[r2SCAN+rVV10] vacuum-separated ZrO2 (001) slab containing 2 cation planes and constructed from the non-centrosymmetric orthorhombic structure (space group Pca2_1), polar axis along c, clean surfaces, labeled by the as-cut polarization (remark: not checked against measurements; the film left that phase as it relaxed, and what it became depends on the search): mean cation Bader charge in cation layer 1 (counted from the polarization's positive face) = 2.60 e, mean cation Bader charge in cation layer 2 (counted from the polarization's positive face) = 2.60 e
[r2SCAN+rVV10] unsupported 8-cation-layer HfO2 (001) slab cleaved from the monoclinic P21/c phase, clean surface (remark: not checked against measurements): mean cation Bader charge in cation layer 1 (counted from the surface, mean of both faces) = 2.59 e, mean cation Bader charge in cation layer 2 (counted from the surface, mean of both faces) = 2.65 e, mean cation Bader charge in cation layer 3 (counted from the surface, mean of both faces) = 2.65 e, mean cation Bader charge in cation layer 4 (counted from the surface, mean of both faces) = 2.65 e
[r2SCAN+rVV10] vacuum-separated Hf0.5Zr0.5O2 (011) slab containing 8 cation planes and constructed from the non-centrosymmetric orthorhombic structure (space group Pca2_1), polar axis c, Hf and Zr in alternate planes, with 1 × (O replaced by N on the positive face and H⁺ added on the negative face) per 37 Å² cell (remark: not checked against measurements): mean cation Bader charge in cation layer 1 (counted from the polarization's positive face) = 2.53 e, mean cation Bader charge in cation layer 2 (counted from the polarization's positive face) = 2.61 e, mean cation Bader charge in cation layer 3 (counted from the polarization's positive face) = 2.65 e, mean cation Bader charge in cation layer 4 (counted from the polarization's positive face) = 2.66 e, mean cation Bader charge in cation layer 5 (counted from the polarization's positive face) = 2.67 e, mean cation Bader charge in cation layer 6 (counted from the polarization's positive face) = 2.67 e
[r2SCAN+rVV10] freestanding Al2O3 thin film with (100) surfaces and 2 cation layers derived from the bulk θ structure (C2/m), clean slab, indexed to a 11.8 × 2.9 × 5.6 Å bulk cell (remark: not checked against measurements): mean cation Bader charge in cation layer 1 (counted from the surface, mean of both faces) = 2.50 e
[r2SCAN+rVV10] a free-standing (0001) film of 4 cation layers cut from layered hexagonal (P63/mmc) GaN, indexed on a 3.3 × 3.3 × 4.7 Å cell, bare (remark: not checked against measurements): mean cation Bader charge in cation layer 1 (counted from the face with the higher vacuum level) = 1.62 e, mean cation Bader charge in cation layer 2 (counted from the face with the higher vacuum level) = 1.67 e, mean cation Bader charge in cation layer 3 (counted from the face with the higher vacuum level) = 1.67 e, mean cation Bader charge in cation layer 4 (counted from the face with the higher vacuum level) = 1.62 e
[r2SCAN+rVV10] free-standing (001)-oriented anatase TiO2 film (I41/amd, 6 cation layers thick), 2×2 cell, with 1 × (O replaced by 2 F) on each face per 57 Å² cell (remark: not checked against measurements): mean cation Bader charge in cation layer 1 (counted from the surface, mean of both faces) = 2.32 e, mean cation Bader charge in cation layer 2 (counted from the surface, mean of both faces) = 2.36 e, mean cation Bader charge in cation layer 3 (counted from the surface, mean of both faces) = 2.36 e